bare Ru(0001) vs. methylated a-SiO2 as a SiOCH model (2.8 nm⁻² Si-CH3, 1.4 nm⁻² OH), initial uptake of (benzene)(1,3-cyclohexadiene)ruthenium after the inhibitor bis(dimethylamino)dimethylsilane (100 Pa; a layer with a one-molecule gap in each cell wherever it stays, which leaves SiOCH with none), partial pressure of the precursor: 10 Pa / transition-state theory on rev-vdW-DF2//r2SCAN+rVV10 (no better than guessing on published processes) (remark: this method missed its lab check on sticking probabilities; first steps on ideal surfaces, not a film's selectivity; one patch of a glass that a learned potential made; the limits are for a further step that takes 1 s or no time; the slab may have a lower form; this approach missed its lab check on selectivity; uptake on Ru(0001) may be too high; uptake on SiOCH may be too low) / lower limit of log10 of the uptake-rate ratio Ru(0001)/SiOCH at 150 °C 11.1 / lower limit of log10 of the uptake-rate ratio Ru(0001)/SiOCH at 250 °C 10.2 / lower limit of log10 of the uptake-rate ratio Ru(0001)/SiOCH at 350 °C 9.6 / upper bound for the uptake rate on Ru(0001) relative to that on SiOCH, as log10, at 150 °C 14.4 / upper bound for the uptake rate on Ru(0001) relative to that on SiOCH, as log10, at 250 °C 15.4 / upper bound for the uptake rate on Ru(0001) relative to that on SiOCH, as log10, at 350 °C 16.1